Calculated properties

## Hg₅LaSr₄ (P4/mmm)
r2SCAN results
atomic volume: 30.9 A^3/atom

## B₃Ru₂ (P6₃/mmc), +2% isotropic strain within the (11-20) plane
OFR2 results
average DOS within approximately ±0.2 eV of the Fermi level: 0.220 states/eV per atom
strain energy: 15.24 meV/atom
direction-averaged in-plane stress σ_ip (positive for tension): 12.93 GPa

## GeSe₄Sn₂Zn (Pm)
HSE06 results
calculated energy gap: 0.57 eV

## LiN3 (R-3m), +3.38% shear strain between [0001] and [1-100]
evGW0@r2SCAN results
calculated lowest direct band-gap energy E_dir: 8.039 eV

## HfRhP (Pnma)
OFR2 results
remark: doubtful: it includes the strain energy of another functional's geometry
formation energy: -1.25 eV atom⁻¹

## Cd₄SSb₂ (I4/mmm)
r2SCAN results
a-axis length: 5.264 angstrom
c lattice constant: 14.04 angstrom
ρ_calc: 6.191 g/cm3
average nearest-neighbor distance ⟨d_NN⟩: 2.624 angstrom

## Al₄CoFeIr₄Ni₂Zr₄ (I-42m)
PBEsol results
net spin moment: 0.10 μB per atom

## VS3 (P-1)
rVV10 results
average DOS within approximately ±0.4 eV of the Fermi level: 0.300 states/eV per atom
maximum atom-resolved spin moment: 0.921 Bohr magnetons

## ordered CdSnAs₀.₅Sb₁.₅ (C2), (100) biaxial strain, ε_∥ = -2.25%, ε_⊥ = 0
SG4 results
calculated energy gap: 0.00 eV

## AgAuB₂S₄ (I-4)
PET-MAD-S 1.6 (machine-learned potential) results
formation energy: -0.28 eV atom⁻¹

## AlNbO₆Sr₂ (P4/mmm), P4/mmm configuration, 67% heteroatomic pairs
LDA results
remark: doubtful: it includes the strain energy of another functional's geometry
formation energy: -3.38 eV atom⁻¹

## Y2InGaAl3As7 (Cm)
evGW0@r2SCAN results
calculated energy gap: 1.81 eV

## K₂SSe₃SrZn₂ (P1), P1 configuration, 41% heteroatomic pairs
HSE06 results
atomic volume: 28.3 A^3/atom

## In₃Mg (Pm-3m)
HSE06 results
average DOS within approximately ±0.4 eV of the Fermi level: 0.347 states/eV per atom

## Cd3Zn3Se5Te (P3m1), +1.6% biaxial strain in the (0001) plane
HSE06 results
calculated energy gap: 1.38 eV

## ordered Ba₀.₅Sr₀.₅In₂O₄ (P-31m)
HSE06 results
ρ_calc: 5.453 g/cm3
average nearest-neighbor distance ⟨d_NN⟩: 2.144 angstrom
a-axis length: 5.843 angstrom
c lattice constant: 8.367 angstrom
mean distance between the indium site and the 4 closest atoms: 2.042 angstrom

## GeIr (F-43m)
vdW-DF2 results
average DOS within approximately ±0.2 eV of the Fermi level: 0.523 states/eV per atom
average electron speed at the Fermi level: 6.800 10⁵ m/s
isotropic shear modulus μ (Hill approximation): 16.44 GPa
modulus of elasticity (Hill average): 46.68 GPa
energy relative to the Pnma phase: 149.7 meV/atom
Hill-averaged Poisson ratio: 0.419

## CsH (Pm-3m), (111) biaxial strain, ε_∥ = +3%, ε_⊥ = 0
r2SCAN results
orientationally averaged effective hole mass (harmonic average): 0.545 m0
strain energy: 4.075 meV/atom
direction-averaged in-plane stress σ_ip (positive for tension): 0.802 GPa

## TiV2NbO8 (P2/m), at 7.5 GPa
PBEsol results
net spin moment: 0.24 μB per atom

## AgCsS₃ (C2/c), +2% isotropic strain within the (001) plane
PBEsol results
electron effective mass m*: 0.46 m0

## Al₃FePd₂ (P4/mmm)
MS0 results
remark: doubtful: it relaxed to a cell whose proportions differ from the given one's by over 8%
atomic volume: 13.1 A^3/atom

## GeSn5C2 (Pm)
PBEsol results
mean first-shell distance at the Sn site: 2.775 angstrom

## HfS₅SeSn₂ (Cm), pressurized to 0.5 GPa
r2SCAN+rVV10 results
longest Sn–neighbour distance in the first coordination sphere: 2.669 angstrom
change in cell volume: -1.751 %

## N₄NbZr₄ (I4/m)
PBEsol+DMFT results
largest local d moment surviving at long times in the paramagnet: 0.129 Bohr magnetons
maximum equal-time d-shell moment: 1.663 Bohr magnetons
mass enhancement factor: 1.052